Calculated properties

When the gas-phase protolysis ZrCl4 + CH3C(O)OH → Zr(CH3C(O)O)Cl3 + HCl is calculated with transition-state theory with Eckart tunneling on CCSD(T)//ωB97X-D3(BJ) (remark: the same calculation in ωB97M-V missed its lab check on rates; its basis overbinds saddles with such heavy atoms, so the barrier is probably too low), the log₁₀ of the rate coefficient in cm³ molecule⁻¹ s⁻¹ at 100 °C in the high-pressure limit is -14.6, the log₁₀ of the rate coefficient in cm³ molecule⁻¹ s⁻¹ at 200 °C in the high-pressure limit is -14.5, the log₁₀ of the rate coefficient in cm³ molecule⁻¹ s⁻¹ at 300 °C in the high-pressure limit is -14.5 and the log₁₀ of the rate coefficient in cm³ molecule⁻¹ s⁻¹ at 400 °C in the high-pressure limit is -14.4.

We ran transition-state theory with Eckart tunneling on PW6B95-D3(BJ)//ωB97X-D3(BJ) (ωB97X-V for some structures) on the gas-phase silylation Ni(tmeda)Cl2 + SiH2Cl2 → Ni(SiHCl2)(tmeda)Cl + HCl (tmeda: tetramethylethylenediamine) (remark: not checked against measurements; needs a change of spin, so may be far slower) and found that its log10 of the high-pressure rate constant k_∞ (cm³ molecule⁻¹ s⁻¹) on the triplet potential energy surface at T = 100 °C is -32.3, its log10 of the high-pressure rate constant k_∞ (cm³ molecule⁻¹ s⁻¹) on the triplet potential energy surface at T = 200 °C is -28.8, its log10 of the high-pressure rate constant k_∞ (cm³ molecule⁻¹ s⁻¹) on the triplet potential energy surface at T = 300 °C is -26.4 and its log10 of the high-pressure rate constant k_∞ (cm³ molecule⁻¹ s⁻¹) on the triplet potential energy surface at T = 400 °C is -24.8.

When the gas-phase ligand exchange WO2Cl2 + SiH2Cl2 → WH(O)2Cl + SiHCl3 is calculated with transition-state theory with Eckart tunneling on ωB97M-V//ωB97X-D3(BJ) (remark: not checked against measurements), the log₁₀ of the rate coefficient in cm³ molecule⁻¹ s⁻¹ at 100 °C in the high-pressure limit is -30.1, the log₁₀ of the rate coefficient in cm³ molecule⁻¹ s⁻¹ at 200 °C in the high-pressure limit is -27.0, the log₁₀ of the rate coefficient in cm³ molecule⁻¹ s⁻¹ at 300 °C in the high-pressure limit is -24.9 and the log₁₀ of the rate coefficient in cm³ molecule⁻¹ s⁻¹ at 400 °C in the high-pressure limit is -23.4.

When the gas-phase protolysis Ti(N(CH3)2)2Cl2 + CH3OH → Ti(N(CH3)2)2(CH3O)Cl + HCl is calculated with transition-state theory with Eckart tunneling on PW6B95-D3(BJ)//ωB97X-D3(BJ) (remark: the same calculation in ωB97M-V missed its lab check on rates), the log₁₀ of the rate coefficient in cm³ molecule⁻¹ s⁻¹ at 100 °C in the high-pressure limit is -17.6, the log₁₀ of the rate coefficient in cm³ molecule⁻¹ s⁻¹ at 200 °C in the high-pressure limit is -17.0, the log₁₀ of the rate coefficient in cm³ molecule⁻¹ s⁻¹ at 300 °C in the high-pressure limit is -16.6 and the log₁₀ of the rate coefficient in cm³ molecule⁻¹ s⁻¹ at 400 °C in the high-pressure limit is -16.3.